DFT results

LuIrAl (P-62m, no. 189), under biaxial strain of -3.6% in the (0001) plane / HSE12s+SOC / density of states within about 0.2 eV of the Fermi level 0.568 states/eV per atom / mean in-plane stress, positive in tension -4.707 GPa
CrCdO6I (P-31m, no. 162) / HSE06 / largest spin moment on one atom 1.912 μB
VTaSe4 (P2/c, no. 13) / HSE06 / magnetic moment 0.3 μB/atom
Ag2AlInS2Te2 (C2) / DD-r2SCANH / theoretical smallest direct gap 1.779 eV
Sn3Si6C (Imm2, no. 44) / r2SCAN+D3(BJ) (remark: doubtful: it includes the strain energy of another functional's geometry) / formation energy 0.4 eV/atom
Hf4Pt4Zn3Cd (P-1, no. 2) / r²SCAN / lattice constant a 4.964 Å / lattice constant b 6.914 Å / lattice constant c 6.916 Å / density 14.35 g/cm³ / mean distance to the nearest neighbour 2.679 Å / shortest distance from Zn to its first shell of neighbours 2.595 Å
FrCs2Ag3Sb2 (R-3m, no. 166) / BEEF-vdW / shear modulus (Hill average) 5.93 GPa / Young's modulus (Hill average) 15.51 GPa / elastic constant C11 21.39 GPa / elastic constant C12 6.97 GPa / elastic constant C13 9.84 GPa
Zr2PdMn3Al2 (P3m1, no. 156), treated as non-magnetic / LDA / density of states within about 0.2 eV of the Fermi level 1.116 states/eV per atom
K2HfTaO6 (P4/mmm, no. 123) / vdW-DF-C09 / volume 13 Å³/atom
ErZrBi (P4/nmm, no. 129), at 6 gigapascals / PBEsol / theoretical band gap 0.0 eV
Mg3Cd2ZnO6 (P3m1, no. 156) / MACE-MPA-0+D3(BJ) (machine-learned potential) / bulk modulus 109 GPa
Rb2MgCdF6 (Fm-3m) / r²SCAN / Poisson's ratio (Hill average) 0.285 / longitudinal speed of sound in a polycrystal 5.138 km/s / transverse speed of sound in a polycrystal 2.819 km/s / elastic Debye temperature 378.7 K
B7P2AsSb4 (R3m) / LDA (remark: doubtful: it includes the strain energy of another functional's geometry) / formation energy 0.2 eV/atom
C4H5N3O2 (P1, no. 1), +1.5% uniaxial strain parallel to [100] / r2SCAN+rVV10 (remark: doubtful) / electron effective mass 2.44 m_e
KNp2Se6 (Immm, no. 71) / HISS / largest spin moment on one atom 2.962 μB
Pb2ZnS2Se (Cmc2_1, no. 36), under biaxial strain of -1.5% in the (001) plane / N12-SX / theoretical smallest direct gap 2.323 eV